First-principles data

gas-phase ligand exchange TiCpCl3 + AlH3 → TiHCl3 + AlH2Cp by ωB97X-D3(BJ) -> length of the first reactant's titanium–carbon bond undergoing reaction 2.32 Å, MBO(Ti–C) for the reacting bond in the first reactant 2.13, Hirshfeld charge of Ti in the first reactant 0.35 e, Al–H interatomic distance for the bond undergoing reaction in the second reactant 1.59 Å, second-reactant Mayer bond order for the Al–H bond that undergoes reaction 0.95, Hirshfeld (stockholder) charge of aluminum in the second reactant 0.49 e
CHCHCCHCHCC(a) → CHCHCCHCH(a) + C2(a) at the Al-terminated NiAl(100) surface by harmonic transition-state theory on rev-vdW-DF2 (remark: this method missed its lab check on barriers) -> decadic logarithm of the forward rate coefficient in s⁻¹ at 200 °C 1.3, decadic logarithm of the forward rate coefficient in s⁻¹ at 300 °C 3.5, decadic logarithm of the forward rate coefficient in s⁻¹ at 400 °C 5.0, log10 of the reverse rate constant in s⁻¹ at 300 °C, per site at unit coverages 0.8